First-principles data

BC2N (space group No. 17)
functional: PW91
calculated band-gap energy: 2.2 eV
experimental value: BC2N (phase not stated): band gap 2.0 eV

BaPd2CTe (space group No. 99), -2% biaxial strain parallel to (001)
functional: PBEsol
a-axis lattice constant: 3.833 Å
c-axis lattice parameter: 6.894 Å
ρ: 8.028 g/cm^3
average nearest-neighbor distance: 2.488 Å
shortest Pd nearest-neighbour distance: 2.137 Å
distance from Pd to its farthest first-shell neighbor: 2.137 Å

AlCu (space group No. 227)
functional: PBE
energy per atom referenced to the R-3m atomic arrangement: 45.38 meV/atom

CsCl-type RuAl, uniaxial ε_[111] = +2%, ε_⊥ = 0
functional: PBEsol
mean density of states in a window of roughly ±0.2 eV centred on E_F: 0.832 states/eV per atom
average v_F: 5.349 10⁵ m/s

WNbSSe3 (space group No. 156)
functional: rev-vdW-DF2
mean density of states in a window of roughly ±0.2 eV centred on E_F: 0.534 states/eV per atom

SrPbPBr, two-dimensional crystal
functional: PBE0@PBE
calculated band-gap energy: 2.6 eV

SrCaRh3O8 (space group R3m)
functional: MACE-MPA-0 (machine-learned potential)
lowest optical-branch frequency at the BZ center (negative for an imaginary mode): 115.5 cm⁻¹

InGaAlAs3 (space group No. 8), uniaxial strain ε = -1% along [001]
functional: PBEsol+D3
directionally averaged hole effective mass (harmonic mean): 0.118 m_e